crystal; method; remark; result
asymmetric Σ3 [11̄0] tilt grain boundary with (552)/(112) boundary planes in fcc Cu; r2SCAN + Landauer transport; this method missed its lab check; "specific resistance 0.0950 fΩ m²; mean probability of electron backscattering into the (552) grain for incidence from that grain 10.7 %; mean probability of electron backscattering into the (112) grain for incidence from that grain 8.86 %; ballistic Landauer conductance per unit area 1.027 ×10¹⁵ S/m²"
the asymmetric 41.0° grain boundary (1 -11 7)/(3 -3 1) (Σ57) in fcc Ir; r2SCAN + Landauer transport; this method missed its lab check; "specific resistance 0.628 fΩ m²; mean probability of electron backscattering into the (1 1̄1 7) grain for incidence from that grain 56.4 %; mean probability of electron backscattering into the (3 3̄ 1) grain for incidence from that grain 55.4 %; ballistic Landauer conductance per unit area 0.8904 ×10¹⁵ S/m²"